TiO2, (101) film, about 10 Å thick, with S for the outermost O | PBEsol | average nearest-neighbour interatomic distance: 1.903 angstrom | out-of-plane distance between the outermost atoms: 10.17 angstrom | shortest interatomic distance between a substituted site and the remainder of the film: 2.261 angstrom
CdZnP₂O₆ (R3, no. 146) | PBEsol+D3(BJ) | calculated band-gap energy: 1.49 eV
fcc Co (001), 3.5 Å slab | EAM (force field) | surface energy per unit area: 3.51 J/m^2 [expt.: Co (Fm-3m): mean surface energy 1.95 J/m² (solid-vapour, near melting point)]
Sn₂SeTe (R-3m, no. 166), neutral Te-site vacancy (V_{Te}), 28-atom supercell | PBEsol | average outward displacement of the defect's nearest neighbors: -0.202 angstrom | maximum host-atom displacement: 0.397 angstrom
Al₄GaAs₅ (100) (Imm2, no. 44), 6.0 Å slab | HSE06@PBE | ionization potential (IP): 5.68 eV
VGaC₂ (P6₃mc, no. 186), Hg substitutional on Ga (Hg_{Ga}), with 12.5% mercury | PBEsol (remark: doubtful) | unit cell dimension c: 10.14 angstrom | mean dopant–neighbour distance over the 4 closest atoms: 2.208 angstrom
GaLiNa₂As₂ (Cmce, no. 64), neutral As-site vacancy (V_{As}) (site 2 of 2), 24-atom supercell, referenced to the pure elements | PW91 (remark: doubtful: it includes the strain energy of another functional's geometry) | energy of formation: 2.29 eV
Ga₄Na (100) (I4/mmm, no. 139), 4.2 Å slab | r²SCAN | surface energy per unit area: 0.65 J/m^2
Ti (Cmcm) | PBEsol | cell parameter a: 2.895 angstrom | unit cell dimension b: 5.014 angstrom | unit cell dimension c: 4.584 angstrom | ρ_calc: 4.779 g/cm³ | average nearest-neighbour interatomic distance: 2.836 angstrom | mean nearest-neighbour (NN) distance of titanium for a coordination number of 12: 2.866 angstrom [expt.: Ti (P63/mmc): density 4.5 g/cm³ (wire)]
SnZnMgO₄ (Imma, no. 74) | MACE-MPA-0 (machine-learned potential) | incompressibility: 151 GPa
Ni4AuCuSn2 (R-3m), Li substituting for Ni (next to 3 Au, 1 Cu, 6 Ni and 4 Sn), 1 in 16 | PBEsol | substitution energy E_sub: -0.63 eV
hexagonal ZnS (11-20), 7.7 Å slab | PBEsol | ionization potential (IP): 6.26 eV [expt.: ZnS (phase not stated): ionisation energy 7.5 eV]